First-principles data

Al₂Co (#164) by r²SCAN => magnetization M 0.29 Bohr magnetons per atom
VZrHf₂ (#44) by GGA-PBE => magnetization M 0.43 Bohr magnetons per atom
Cs2IrCl6 (Fm-3m) by WC => magnetization M 0.11 Bohr magnetons per atom
ZrHf₂Cr₃N₆ (#38), pressurized to 12 GPa by GGA-PBE => magnetization M 0.62 Bohr magnetons per atom
Fe2CuNi5 (Pmmm), +1% biaxial strain in the (001) plane, other dimensions held by RPBE => magnetization M 1.14 Bohr magnetons per atom
Fe2Co3Pt3 (Fmmm) by LDA => magnetization M 1.44 Bohr magnetons per atom
AuCrO2 (R-3m) by WC (remark: not the ground state) => magnetization M 0.75 Bohr magnetons per atom
Ru₄SiPb (#187) by GGA-PBE => magnetization M 0.24 Bohr magnetons per atom
Ni₂Pt₃MnPd₂ (#65), in the unit cell of Fe₂MnPt₃Ni₂ by GGA-PBEsol => magnetization M 0.59 Bohr magnetons per atom
Al₈Ni₇Co (#47), +1% biaxial strain parallel to (001) by BLYP => magnetization M 0.03 Bohr magnetons per atom
ZnCuMn₂ (#123) by LDA (VWN) (remark: not the ground state) => magnetization M 1.63 Bohr magnetons per atom
Fe₅B₂Ge (#140) by GGA-PBEsol => magnetization M 1.14 Bohr magnetons per atom